{"formula": "regular Al-O bond near the interface of Al2O3 on cation-terminated In0.5Ga0.5As(001)", "case": "1.3 Å into the amorphous Al2O3 from interface 1, the upper cation-terminated (001) face of In0.5Ga0.5As against Al2O3, total charge 0, reaction: among the atoms of Al-O + H2, a step that breaks Ga-O, O-Al, O-Al and H-H and forms Ga-H, In-O and O-H", "xc": "r2SCAN + transition-state theory with a kT/h prefactor", "remark": "one path at one site in one model; a more direct path may be much lower; not checked against measurements", "common logarithm of the zero-point-corrected back-reaction rate in s⁻¹ at 125 °C": 1.3, "common logarithm of the zero-point-corrected back-reaction rate in s⁻¹ at 400 °C": 6.3}
{"formula": "Si4O5N2/Si(001)", "case": "Si dangling bond (backed by three Si, a model of the Pb1 centre) near the interface, 1.0 Å into the Si from interface 2, total charge 0, reaction: Si• + H2O → Si-OH + H", "xc": "RPBE + transition-state theory with a kT/h prefactor", "remark": "one path at one site in one model; the bonds that change differ from those named; the released atom ends up bonded, not free; not checked against measurements", "common logarithm of the zero-point-corrected back-reaction rate in s⁻¹ at 125 °C": 9.1, "common logarithm of the zero-point-corrected back-reaction rate in s⁻¹ at 400 °C": 10.9}
{"formula": "regular O atom near the a-HfO2/a-InGa3Zn2O8 interface", "case": "0.7 Å into the amorphous InGa3Zn2O8 from interface 2, total charge +1, reaction: O-H → H on another O, sought towards the channel's middle", "xc": "HSE06 + transition-state theory with a kT/h prefactor", "remark": "one path at one site in one model; an end point may not be fully relaxed; may include a change elsewhere in the stack; the products have a lower arrangement; not checked against measurements", "common logarithm of the zero-point-corrected back-reaction rate in s⁻¹ at 125 °C": 10.1, "common logarithm of the zero-point-corrected back-reaction rate in s⁻¹ at 400 °C": 11.5}
{"formula": "N dangling bond (backed by three Ga) near the interface of Si3N4 on the polar faces of GaN", "case": "0.8 Å into the GaN from interface 2, the N face, (000-1), of GaN against Si3N4, total charge 0, reaction: N-H + H′2 → N-H′ + HH′", "xc": "HISS + transition-state theory with a kT/h prefactor", "remark": "one path at one site in one model; an end point may not be fully relaxed; more than one step, with one saddle converged; not checked against measurements", "common logarithm of the zero-point-corrected back-reaction rate in s⁻¹ at 125 °C": 1.4, "common logarithm of the zero-point-corrected back-reaction rate in s⁻¹ at 400 °C": 6.3}
{"formula": "threefold-coordinated Ga with a dangling bond, bonded to two As and one O, near the interface of Al2O3 on the Ga-terminated GaAs(001) surface", "case": "0.8 Å into the GaAs from interface 1, the upper cation-terminated (001) face of GaAs against Al2O3, total charge 0, reaction: Ga-H + HF → Ga-F + H2", "xc": "RPBE + transition-state theory with a kT/h prefactor", "remark": "one path at one site in one model; the products have a lower arrangement; not checked against measurements", "common logarithm of the zero-point-corrected back-reaction rate in s⁻¹ at 125 °C": -3.8, "common logarithm of the zero-point-corrected back-reaction rate in s⁻¹ at 400 °C": 3.2}
{"formula": "near-interface oxygen vacancy in a-Al2O3/a-InGaZnO4", "case": "6.4 Å into the amorphous InGaZnO4 from interface 1, total charge 0, reaction: the O vacancy + H2 → 2 H on its cations", "xc": "r2SCAN+rVV10 + transition-state theory with a kT/h prefactor", "remark": "one path at one site in one model; an end point may not be fully relaxed; more than one step, with one saddle converged; the path dips below its end; not checked against measurements", "common logarithm of the zero-point-corrected back-reaction rate in s⁻¹ at 125 °C": 2.8, "common logarithm of the zero-point-corrected back-reaction rate in s⁻¹ at 400 °C": 7.1}
{"formula": "O₂Ge≡Ge• centre near the GeO2/Ge(001) interface, model 2", "case": "1.1 Å into the amorphous GeO2 from interface 1, total charge 0, reaction: Ge• + HF → Ge-F + H", "xc": "r2SCAN+rVV10 + transition-state theory with a kT/h prefactor", "remark": "one path at one site in one model; a route with other bond changes is lower; an end point may not be fully relaxed; more than one step, with one saddle converged; not checked against measurements", "common logarithm of the zero-point-corrected back-reaction rate in s⁻¹ at 125 °C": 5.1, "common logarithm of the zero-point-corrected back-reaction rate in s⁻¹ at 400 °C": 8.5}
{"formula": "regular O atom near the a-Al2O3/a-InGa3Zn2O8 interface", "case": "3.9 Å into the amorphous InGa3Zn2O8 from interface 2, total charge +1, reaction: O-H → H on another O, sought towards the channel's middle", "xc": "HSE06 + transition-state theory with a kT/h prefactor", "remark": "one path at one site in one model; not checked against measurements", "common logarithm of the zero-point-corrected back-reaction rate in s⁻¹ at 125 °C": 2.8, "common logarithm of the zero-point-corrected back-reaction rate in s⁻¹ at 400 °C": 7.2}
{"formula": "Ge dangling bond bonded to two Si atoms and one Ge atom near the interface between SiO2 and fully relaxed Si0.5Ge0.5(001)", "case": "0.9 Å into the Si0.5Ge0.5 from interface 1, total charge 0, reaction: Ge• + H2O → Ge-OH + H", "xc": "HSE06 + transition-state theory with a kT/h prefactor", "remark": "one path at one site in one model; the released atom ends up bonded, not free; the products have a lower arrangement; not checked against measurements", "common logarithm of the zero-point-corrected back-reaction rate in s⁻¹ at 125 °C": 8.6, "common logarithm of the zero-point-corrected back-reaction rate in s⁻¹ at 400 °C": 10.6}
{"formula": "Si DB backed by three Si atoms near the Si(001)/Al2O3 interface", "case": "0.9 Å into the Si from interface 1, the upper (001) face of Si against Al2O3, total charge 0, reaction: Si• + H2O → Si-OH + H", "xc": "r2SCAN+rVV10 + transition-state theory with a kT/h prefactor", "remark": "one path at one site in one model; the bonds that change differ from those named; the released atom ends up bonded, not free; not checked against measurements", "common logarithm of the zero-point-corrected back-reaction rate in s⁻¹ at 125 °C": -10.5, "common logarithm of the zero-point-corrected back-reaction rate in s⁻¹ at 400 °C": -0.7}
{"formula": "near-interface oxygen vacancy in a-HfO2/a-In2O3", "case": "0.3 Å into the amorphous In2O3 from interface 2, total charge 0, reaction: the O vacancy + H2 → 2 H on its cations", "xc": "r2SCAN + transition-state theory with a kT/h prefactor", "remark": "one path at one site in one model; an end point may not be fully relaxed; not checked against measurements", "common logarithm of the zero-point-corrected back-reaction rate in s⁻¹ at 125 °C": 4.1, "common logarithm of the zero-point-corrected back-reaction rate in s⁻¹ at 400 °C": 8.0}
{"formula": "near-interface oxygen vacancy in a-HfO2/a-In3GaZn2O8", "case": "0.5 Å into the amorphous In3GaZn2O8 from interface 1, total charge +2, reaction: H in the O vacancy + H on a nearby anion → the vacancy + H2", "xc": "HISS + transition-state theory with a kT/h prefactor", "remark": "one path at one site in one model; not checked against measurements", "common logarithm of the zero-point-corrected back-reaction rate in s⁻¹ at 125 °C": 10.9, "common logarithm of the zero-point-corrected back-reaction rate in s⁻¹ at 400 °C": 12.0}
{"formula": "near-interface oxygen vacancy in a-HfO2/a-InGaZn4O7", "case": "0.6 Å into the amorphous InGaZn4O7 from interface 1, total charge 0, reaction: the O vacancy + H2 → 2 H on its cations", "xc": "r2SCAN + transition-state theory with a kT/h prefactor", "remark": "one path at one site in one model; the H2 is bound to the site; the products have a lower arrangement; not checked against measurements", "common logarithm of the zero-point-corrected back-reaction rate in s⁻¹ at 125 °C": -3.6, "common logarithm of the zero-point-corrected back-reaction rate in s⁻¹ at 400 °C": 3.4}
{"formula": "near-interface oxygen vacancy in a-SiO2/a-InGaZnO4", "case": "6.4 Å into the amorphous InGaZnO4 from interface 1, total charge +2, reaction: H in the O vacancy + H on a nearby anion → the vacancy + H2", "xc": "HSE06 + transition-state theory with a kT/h prefactor", "remark": "one path at one site in one model; not checked against measurements", "common logarithm of the zero-point-corrected back-reaction rate in s⁻¹ at 125 °C": 8.0, "common logarithm of the zero-point-corrected back-reaction rate in s⁻¹ at 400 °C": 10.3}
{"formula": "Si dangling bond back-bonded to two Si and one O near the HfO2/Si(001) interface", "case": "0.6 Å into the Si from interface 2, the lower (001) face of Si against HfO2, total charge 0, reaction: Si• + NH3 → Si-NH2 + H", "xc": "HISS + transition-state theory with a kT/h prefactor", "remark": "one path at one site in one model; the bonds that change differ from those named; the released atom ends up bonded, not free; not checked against measurements", "common logarithm of the zero-point-corrected back-reaction rate in s⁻¹ at 125 °C": 5.1, "common logarithm of the zero-point-corrected back-reaction rate in s⁻¹ at 400 °C": 8.5}
{"formula": "O vacancy near the interface of HfO2/SiO2 on the (001) surface of Si", "case": "0.3 Å into the Si from interface 1, the upper (001) face of Si against SiO2, total charge +1, reaction: Si-H-Si → Si-Si + H on a nearby anion", "xc": "HISS + transition-state theory with a kT/h prefactor", "remark": "one path at one site in one model; the products have a lower arrangement; not checked against measurements", "common logarithm of the zero-point-corrected back-reaction rate in s⁻¹ at 125 °C": -4.9, "common logarithm of the zero-point-corrected back-reaction rate in s⁻¹ at 400 °C": 2.6}
{"formula": "near-interface oxygen vacancy in a-HfO2/a-InGaZnO4", "case": "1.5 Å into the amorphous HfO2 from interface 2, total charge 0, reaction: the O vacancy + H2 → 2 H on its cations", "xc": "HSE06 + transition-state theory with a kT/h prefactor", "remark": "one path at one site in one model; not checked against measurements", "common logarithm of the zero-point-corrected back-reaction rate in s⁻¹ at 125 °C": -0.5, "common logarithm of the zero-point-corrected back-reaction rate in s⁻¹ at 400 °C": 5.2}
{"formula": "a Ge dangling bond (backed by three Ge) near the interface of Al2O3 on Ge(001)", "case": "0.7 Å into the Ge from interface 1, the upper (001) face of Ge against Al2O3, total charge 0, reaction: Ge• + H2O → Ge-OH + H", "xc": "LC-ωPBE + transition-state theory with a kT/h prefactor", "remark": "one path at one site in one model; the released atom ends up bonded, not free; not checked against measurements", "common logarithm of the zero-point-corrected back-reaction rate in s⁻¹ at 125 °C": 7.9, "common logarithm of the zero-point-corrected back-reaction rate in s⁻¹ at 400 °C": 10.2}
{"formula": "near-interface oxygen vacancy in a-Al2O3/a-InGaZn4O7", "case": "0.7 Å into the amorphous Al2O3 from interface 1, total charge +1, reaction: H in the O vacancy → the vacancy + H on a nearby anion", "xc": "HSE06 + transition-state theory with a kT/h prefactor", "remark": "one path at one site in one model; the products have a lower arrangement; not checked against measurements", "common logarithm of the zero-point-corrected back-reaction rate in s⁻¹ at 125 °C": 3.9, "common logarithm of the zero-point-corrected back-reaction rate in s⁻¹ at 400 °C": 7.8}
{"formula": "O vacancy near the amorphous Al2O3/β-Ga2O3(-201) interface", "case": "3.3 Å into the β-Ga2O3 from interface 1, total charge +1, reaction: H in the O vacancy → the vacancy + H on a nearby anion", "xc": "HSE06 + transition-state theory with a kT/h prefactor", "remark": "one path at one site in one model; the products have a lower arrangement; not checked against measurements", "common logarithm of the zero-point-corrected back-reaction rate in s⁻¹ at 125 °C": 9.8, "common logarithm of the zero-point-corrected back-reaction rate in s⁻¹ at 400 °C": 11.3}
{"formula": "O vacancy near the interface of amorphous HfO2 on single-layer MoS2", "case": "3.1 Å into the amorphous HfO2 from interface 1, total charge +1, reaction: H in the O vacancy → the vacancy + H on a nearby anion", "xc": "HSE06+D3(BJ) + transition-state theory with a kT/h prefactor", "remark": "one path at one site in one model; the products have a lower arrangement; not checked against measurements", "common logarithm of the zero-point-corrected back-reaction rate in s⁻¹ at 125 °C": 8.9, "common logarithm of the zero-point-corrected back-reaction rate in s⁻¹ at 400 °C": 10.7}
{"formula": "SiO2/Si(110)", "case": "Si dangling bond (backed by three Si, a centre of the Pb family) near the interface, 0.7 Å into the Si from interface 2, total charge 0, reaction: Si• + HF → Si-F + H", "xc": "HSE06 + transition-state theory with a kT/h prefactor", "remark": "one path at one site in one model; the released atom ends up bonded, not free; an end point may not be fully relaxed; more than one step, with one saddle converged; not checked against measurements", "common logarithm of the zero-point-corrected back-reaction rate in s⁻¹ at 125 °C": 1.5, "common logarithm of the zero-point-corrected back-reaction rate in s⁻¹ at 400 °C": 6.4}
{"formula": "regular Si-O bond near the interface of HfO2/SiO2 on Si0.75Ge0.25(001) strained to Si", "case": "0.5 Å into the amorphous SiO2 from interface 1, the upper (001) face of Si0.75Ge0.25 against SiO2, total charge 0, reaction: Si-O + H2 → Si-H + H-O", "xc": "HSE06 + transition-state theory with a kT/h prefactor", "remark": "one path at one site in one model; may include a change elsewhere in the stack; not checked against measurements", "common logarithm of the zero-point-corrected back-reaction rate in s⁻¹ at 125 °C": 1.6, "common logarithm of the zero-point-corrected back-reaction rate in s⁻¹ at 400 °C": 6.4}
{"formula": "a regular O atom near the interface of amorphous Al2O3 on amorphous In3GaZn2O8", "case": "3.2 Å into the amorphous Al2O3 from interface 2, total charge +1, reaction: O-H → H on another O, sought towards the channel's middle", "xc": "HISS + transition-state theory with a kT/h prefactor", "remark": "one path at one site in one model; the bonds that change differ from those named; the products have a lower arrangement; not checked against measurements", "common logarithm of the zero-point-corrected back-reaction rate in s⁻¹ at 125 °C": -0.4, "common logarithm of the zero-point-corrected back-reaction rate in s⁻¹ at 400 °C": 5.2}